First-principles data

| Formula | Space group | Case | lab value | Functional | Remark | Result |
|---|---|---|---|---|---|---|
| indium (In) | Im-3m, No. 229 | (110) facet, thickness t = 15.7 Å | bulk In (phase not stated): band gap 0 eV (a metal, no gap) | DFT-PBEsol | - | calculated band gap 0.00 eV |
| In2AlN2P | Cm | neutral Al vacancy (next to 1 N), 36-atom cell | - | DFT-r2SCAN | - | calculated gap between filled and empty levels 0.046 eV |
| TiW3(100) surface | C2/m, No. 12 | thickness t = 8.9 Å | - | DFT-r2SCAN | - | work function 4.84 eV |
| In2GaAlO6 | R3, No. 146 | - | - | DFT-r2SCAN | - | calculated widest gap near the Fermi level 2.579 eV; calculated gap between filled and empty levels 2.579 eV |
| wolframite InTaO4 | P2/c | (010) surface, 5.8 Å film | - | HSE06@PBE | - | electron affinity 3.82 eV |
| Cd2SeTe(11-20) surface | R3m, No. 160 | thickness t = 6.8 Å | - | HSE06@PBE | - | calculated smallest direct gap 2.068 eV |
| InGaS2 | R3m, No. 160 | sheet, 2 layers thick | - | PBE+D3(BJ) | doubtful | ionization energy 5.69 eV |
| cubic perovskite potassium nickel trifluoride | - | V_F⁰, 40-atom host supercell, chemical potentials taken from the elemental phases | - | DFT-PBE | doubtful: the cell isn't fully relaxed | formation energy 4.49 eV |
| Hf2NbN3(001) surface | Cmcm, No. 63 | thickness t = 4.5 Å | - | DFT (LDA) | - | density of states within about 0.2 eV of the Fermi level 0.498 states/eV per atom |
| LaIn3(111) surface | Pm-3m, No. 221 | thickness t = 8.3 Å | - | PBE+D3(BJ) | - | density of states within about 0.2 eV of the Fermi level 0.962 states/eV per atom |
| In2TeSe | R3m | - | - | PET-MAD-S 1.6+D3(BJ) (machine-learned potential) | - | bulk modulus 27 GPa |
| strontium lanthanum gallate (SrLaGaO4) | I4mm, No. 107 | Sr_La⁰, 35-site supercell | - | DFT-PBEsol | - | mean outward shift of the defect site's first shell of neighbours 0.077 Å; largest shift of a host atom 0.153 Å |
| lanthanum lutetium oxide (LaLuO3) | P3m1, No. 156 | (11-20) facet, thickness t = 5.6 Å | bulk LaLuO3 (perovskite, Pnma): optical gap 5.6 eV | DFT-HSE06 | - | calculated smallest direct gap 3.721 eV |
| NiAg2Al5 | Pmm2, No. 25 | - | - | MACE-MPA-0 (machine-learned potential) | - | volume 15.6 Å³/atom |
| Ga6N5P | Cm, No. 8 | V_Ga⁰ (site 2 of 6), 24-site supercell | - | DFT-PBEsol | doubtful: the moment doesn't fit the electron count, so bands are partly filled on this k-mesh | net spin moment of the cell 1.968 μB; largest spin moment on one atom 0.433 μB |
| Cd3S2Se | P3m1 | As substituting for Se (site 2 of 2), 1 in 6 | - | DFT-PBEsol | doubtful: the moment doesn't fit the electron count, so bands are partly filled on this k-mesh | net spin moment of the cell 0.556 μB; largest spin moment on one atom 0.132 μB |
| indium(III) arsenide (InAs) | - | (110) film, t ≈ 13 Å, outermost As atoms replaced with Sb | - | DFT-HSE06 | - | ionization energy 4.86 eV |
| wolframite-type scandium tantalate(010) surface | - | thickness t = 11.3 Å | - | MACE-MPA-0 (machine-learned potential) | - | surface energy 0.77 J/m2 |
| MnBi2Se2Te2 | R-3m | - | - | PET-OMat-S+D3(BJ) (machine-learned potential) | - | bulk modulus 36 GPa |
| MoCrSi2(001) surface | P21, No. 4 | thickness t = 9.4 Å | - | DFT-PBEsol | doubtful | mean distance to the nearest neighbour 2.390 Å; distance between the film's outermost nuclei 7.685 Å; shortest distance between two atoms 2.344 Å |
| TaNbN2 | P-6m2, No. 187 | - | - | rev-vdW-DF2 | - | density of states within about 0.4 eV of the Fermi level 0.088 states/eV per atom |
| CdCuO2 | P3m1, No. 156 | Fe_Cu (site 2 of 2), Fe doping level: 25% | - | DFT (LDA) | doubtful | spin polarisation near the Fermi level -5.16 %; net spin moment of the cell 4.371 μB |
| Ce2YO3 | P-3m1, No. 164 | Lu_Y, site fraction 1/4 | - | DFT-PBEsol | - | substitution energy 0.24 eV |
| TiCrH | Amm2, No. 38 | - | - | DFT-PBEsol | - | volume 9.7 Å³/atom |
| MnFeGe4 | I422 | - | - | PET-OMat-S (machine-learned potential) | - | elastic constant C44 48.63 GPa; Poisson's ratio (Hill average) 0.228; longitudinal speed of sound in a polycrystal 5.119 km/s; transverse speed of sound in a polycrystal 3.038 km/s; elastic Debye temperature 409.1 K |
| AlCu(10-10) surface | R-3m, No. 166 | thickness t = 4.8 Å | - | AM05 | - | density of states within about 0.2 eV of the Fermi level 0.370 states/eV per atom |
| Ga2AlNP2 | Imm2 | (100) surface, 5.4 Å film | - | DFT-PBEsol | - | ionization energy 4.99 eV |
| InGaSSe | R3m, No. 160 | sheet, 3 layers thick | - | DFT (LDA) | doubtful | ionization energy 5.10 eV |
| YSc4N5 | I4/m, No. 87 | - | - | DFT-r2SCAN | - | formation energy -2.13 eV/atom |
| MgCdZn2O4 | Amm2, No. 38 | - | - | DFT-PBE | - | density 4.905 g/cm³; mean distance to the nearest neighbour 2.015 Å; lattice constant a 3.355 Å; lattice constant b 7.994 Å; lattice constant c 8.369 Å; mean distance from Mg to its 4 nearest neighbours 2.019 Å |
| YGaN2 | P3m1, No. 156 | - | - | DFT-r2SCAN | - | calculated band gap 1.30 eV |
| dihafnium sulfide (Hf2S) | P63/mmc, No. 194 | V_Hf⁰, 24-atom host supercell, S-rich regime | - | WC | doubtful: it includes the strain energy of another functional's geometry | formation energy 1.56 eV |